Within r2SCAN+rVV10, Mn6S4SeTe in Cm (remark: not the ground state) is found to have a calculated electronic band gap of 0.38 eV.
Within HSE06 hybrid DFT, trigonal Al4Ru2Ni4Co in No. 156 (+1.5% shear, axes [11-20] and [1-100]) is found to have a calculated electronic band gap of 0.00 eV.
rhombohedral ZnS in No. 160 (using the ZnSe cell parameters) was studied in M05, where its calculated electronic band gap equals 3.42 eV. As measured, unstrained ZnS (zincblende, F-43m) has a band gap of 3.66 eV (300 K).
Within GW (G0W0@r2SCAN), monoclinic CdNaTlS2 in No. 13 is found to have a calculated electronic band gap of 2.74 eV.